| crystal | symmetry | method | net magnetic moment μ [μB/atom] |
|---|---|---|---|
| PBr₃ (phosphorus(III) bromide) | Pnma | r2SCAN+D4 | 0.0 |
| Sr3P2 | P-3m1 | DFT (PBE) | 0.0 |